1. Mn3Mg3Se2Te4 (Cm): HSE06 calculated band gap 2.45 eV
2. WMo2Te6 (C2/m), biaxially strained by +2.4% in the (001) plane: rVV10 calculated band gap 0.00 eV
3. KCdCrBr6 (P312): PBEsol+DMFT calculated band gap 1.48 eV
4. CdGa2 (I4/mmm): BEEF-vdW calculated band gap 0.00 eV
5. Cs2KHTe2O8 (C2/m): HSE06 calculated band gap 4.83 eV
6. C8H8N2O2 (C2/c), pressure: 3 GPa: evGW0@PBEsol calculated band gap 4.36 eV
7. SO2 (Aea2), +2% uniaxial deformation along [010], cell otherwise fixed: evGW0@r²SCAN calculated band gap 7.62 eV
8. MnHgTe2 (R-3m), parallel spins: LDA calculated band gap 0.00 eV
9. C4H6N2Se3 (P2_1/c), lattice parameters set to C4H6N2S3 values: HSE06+D3 calculated band gap 3.13 eV
10. Sc4RuAg3 (P4/mmm): PBEsol+DMFT calculated band gap 0.00 eV
11. Mo3RhPt2 (P3m1): PBEsol calculated band gap 0.00 eV
12. BeHg3Te4 (I-42m): r2SCAN calculated band gap 0.40 eV
13. Nb3Al4 (Immm): PBEsol calculated band gap 0.00 eV
14. C12H4N4S3 (Pna2_1), pressure: 4.5 GPa: HSE06+D3(BJ) calculated band gap 1.62 eV
15. Gd2S3-type Y2O3 (Pnma): HSE06 calculated band gap 4.33 eV; vs observed: Y2O3 (cubic, Ia-3): band gap = 5.6 eV
16. HfZr2Se6 (P-31c): HSE12s calculated band gap 1.01 eV